Calculated properties

TASK gives Cu1 In1 Sb1 Te4 [Imma, No. 74] a near-Fermi-level density of states (DOS, window half-width ≈ 0.4 eV) of 0.494 states/eV per atom. r2SCAN predicts that Lu1 Ni2 Si3 [I4/mmm, No. 139] has a near-Fermi-level density of states (DOS, window half-width ≈ 0.4 eV) of 0.442 states/eV per atom. PBEsol predicts that Au7AgCuSn3 [Imm2] (+2.4% uniaxial strain along [010]) has a near-Fermi-level density of states (DOS, window half-width ≈ 0.4 eV) of 0.301 states/eV per atom, a strain energy of 1.595 meV per atom and an axial stress under uniaxial loading (tensile positive) of 1.149 GPa. PBEsol gives Mn3 Nb1 Zn8 [P3m1, No. 156] a near-Fermi-level density of states (DOS, window half-width ≈ 0.4 eV) of 0.543 states/eV per atom, an electron spin polarization in an energy window around EF of -46.15 % and a maximum local spin moment of 3.514 μB. OFR2 gives S7 Te1 V2 W2 [P3m1, No. 156] (lattice fixed to that of Nb₂W₂S₇Te) a near-Fermi-level density of states (DOS, window half-width ≈ 0.4 eV) of 0.225 states/eV per atom, an electron spin polarization in an energy window around EF of -35.32 % and a maximum local spin moment of 0.933 μB. vdW-DF-cx gives Re1 S6 Se2 Ta3 [Imm2, No. 44] ((010) in-plane biaxial strain of +3%) a near-Fermi-level density of states (DOS, window half-width ≈ 0.4 eV) of 0.407 states/eV per atom. HSE06 gives Co1 Ge2 Ni1 Ti2 [Pmc2₁, No. 26] a near-Fermi-level density of states (DOS, window half-width ≈ 0.4 eV) of 0.435 states/eV per atom. r2SCAN predicts that Fe3Cu [Fm-3m] has a near-Fermi-level density of states (DOS, window half-width ≈ 0.4 eV) of 0.674 states/eV per atom, an electron spin polarization in an energy window around EF of -56.65 % and a maximum local spin moment of 2.834 μB. HSE12 gives Bi3 La6 P1 Te2 [C2/m, No. 12] a near-Fermi-level density of states (DOS, window half-width ≈ 0.4 eV) of 0.281 states/eV per atom. HSE06 predicts that Al1 As3 In5 N3 [P3m1, No. 156] has a near-Fermi-level density of states (DOS, window half-width ≈ 0.4 eV) of 0.109 states/eV per atom. HSE06 predicts that C6 Nb2 Si3 W1 [P3m1, No. 156] has a near-Fermi-level density of states (DOS, window half-width ≈ 0.4 eV) of 0.276 states/eV per atom. r2SCAN predicts that ScCoC [P42/mmc] (spins alternating (001) planes) has a near-Fermi-level density of states (DOS, window half-width ≈ 0.4 eV) of 0.607 states/eV per atom. PBEsol gives Co2 Cr1 Mn1 Zr2 [Cmcm, No. 63] ((100) in-plane biaxial strain of -3%) a near-Fermi-level density of states (DOS, window half-width ≈ 0.4 eV) of 1.208 states/eV per atom, an electron spin polarization in an energy window around EF of -3.80 %, a maximum local spin moment of 1.234 μB, a strain energy of 29.38 meV per atom and an average in-plane stress (σxx + σyy)/2 (tensile > 0) of -11.79 GPa. LDA predicts that Nb3AlN2 [P63/mmc] (-1% biaxial strain in the (0001) plane) has a near-Fermi-level density of states (DOS, window half-width ≈ 0.4 eV) of 0.614 states/eV per atom. TPSS predicts that As2 Ni1 Pd1 Y2 [Pmc2₁, No. 26] has a near-Fermi-level density of states (DOS, window half-width ≈ 0.4 eV) of 0.432 states/eV per atom. MVS gives Fe8 Ge1 Si1 Y2 [Immm, No. 71] a near-Fermi-level density of states (DOS, window half-width ≈ 0.4 eV) of 0.729 states/eV per atom, an electron spin polarization in an energy window around EF of -40.71 % and a maximum local spin moment of 2.651 μB. PBEsol predicts that C1 Ga1 La1 Sc1 Y1 [Pmmm, No. 47] ((001) in-plane biaxial strain of +0.8%) has a near-Fermi-level density of states (DOS, window half-width ≈ 0.4 eV) of 0.572 states/eV per atom, a strain energy of 1.145 meV per atom and an average in-plane stress (σxx + σyy)/2 (tensile > 0) of 1.246 GPa. MS0 predicts that Cr1 In1 Rh2 [I4/mmm, No. 139] has a near-Fermi-level density of states (DOS, window half-width ≈ 0.4 eV) of 0.545 states/eV per atom and a maximum local spin moment of 2.720 μB. r2SCAN gives As2 Hf3 Sb2 Zr1 [P3̄m1, No. 164] (remark: doubtful: the average over energy may be far from the value at the Fermi level itself, and can even change the other way) a near-Fermi-level density of states (DOS, window half-width ≈ 0.4 eV) of 0.272 states/eV per atom. PBEsol gives Al9 Cr2 [P2₁/c, No. 14] a near-Fermi-level density of states (DOS, window half-width ≈ 0.4 eV) of 0.533 states/eV per atom, an electron spin polarization in an energy window around EF of -24.07 % and a maximum local spin moment of 0.564 μB. PBEsol predicts that TaNbAu6Zn4 [P4/mmm] (at 5 GPa) has a near-Fermi-level density of states (DOS, window half-width ≈ 0.4 eV) of 0.403 states/eV per atom. r2SCAN+rVV10 gives NiRuAl3 [Cmcm] a near-Fermi-level density of states (DOS, window half-width ≈ 0.4 eV) of 0.479 states/eV per atom and a total energy with respect to the Cmmm-ordered phase of 20.92 meV per atom. rev-vdW-DF2 predicts that Hf1 Mo1 Se1 Te3 [P6̄m2, No. 187] has a near-Fermi-level density of states (DOS, window half-width ≈ 0.4 eV) of 0.404 states/eV per atom. AM05 gives As1 Nb2 P1 [Cm, No. 8] a near-Fermi-level density of states (DOS, window half-width ≈ 0.4 eV) of 0.289 states/eV per atom. r2SCAN gives Sc3 Te4 [I4̄3d, No. 220] (lattice fixed to that of Np₃Te₄) a near-Fermi-level density of states (DOS, window half-width ≈ 0.4 eV) of 1.157 states/eV per atom. HSEsol gives Fe2 Ir3 [C2/m, No. 12] (parallel spin alignment) a near-Fermi-level density of states (DOS, window half-width ≈ 0.4 eV) of 0.639 states/eV per atom, an electron spin polarization in an energy window around EF of -16.28 % and a maximum local spin moment of 3.370 μB. MS2 predicts that Nb4O5 [P42/nmc] has a near-Fermi-level density of states (DOS, window half-width ≈ 0.4 eV) of 0.302 states/eV per atom. WC gives N6 Sc1 Ti5 [C2/m, No. 12] (at 2 GPa) a near-Fermi-level density of states (DOS, window half-width ≈ 0.4 eV) of 0.382 states/eV per atom. r2SCAN gives Ge2 Pu1 [C2/c, No. 15] (+2.25% uniaxial strain parallel to [001]) a near-Fermi-level density of states (DOS, window half-width ≈ 0.4 eV) of 1.004 states/eV per atom, a maximum local spin moment of 5.077 μB, a strain energy of 2.226 meV per atom and an axial stress under uniaxial loading (tensile positive) of 1.417 GPa. LAK predicts that Al3 Mn1 Ni2 [P4/mmm, No. 123] has a near-Fermi-level density of states (DOS, window half-width ≈ 0.4 eV) of 0.447 states/eV per atom and a maximum local spin moment of 3.289 μB. PBEsol gives zircon-type LuCrO₄ (without spin polarization) a near-Fermi-level density of states (DOS, window half-width ≈ 0.4 eV) of 0.762 states/eV per atom and an energy difference ΔE relative to the ferromagnetically initialised solution of 150.7 meV per Cr atom. HSE06+D3(BJ) gives Re3 Se6 Ta1 Te2 [P6̄m2, No. 187] a near-Fermi-level density of states (DOS, window half-width ≈ 0.4 eV) of 0.550 states/eV per atom and a maximum local spin moment of 0.013 μB.